Cu2 S3 Zr1 (C2/c)
functional: r2SCAN
cell volume per atom: 18.9 Å³/atom

As2 O7 Sn1 (R-3)
functional: r2SCAN+rVV10
E_f: -1.48 eV per atom

beta-Ga2Se3 (Cc)
functional: HSE06+D3
computed electronic band gap: 2.19 eV
observed: band gap 2.04 eV (β, 77 K, indirect, electroabsorption)

ThRu3B2 (P6/mmm), (10-10) surface
functional: PBE
surface formation energy: 2.15 J m⁻²

Ag2WTe4 (I-42m)
functional: HSE06
computed smallest direct gap: 1.22 eV

Au3Ni/Re(0001) at +0.5% strain, 400 °C
functional: RPBE harmonic vibrations
νM–CO (atop): 444 cm⁻¹
C-O bond stretching frequency of CO in the on-top position: 2025 cm⁻¹

Ba1 I4 Sn1(100) slab (C2/m)
functional: r2SCAN+rVV10
E_vac − E_VBM (semilocal DFT): 6.22 eV
χ (semilocal DFT): 3.78 eV

NiRhSb3Te (P21), (001) surface
functional: RPBE
RPBE ΔE_ads(*C): 3.84 eV
CH3 adsorption energy (RPBE): 0.88 eV
RPBE-calculated ΔE_ads(C) − ΔE_ads(CH3): 2.95 eV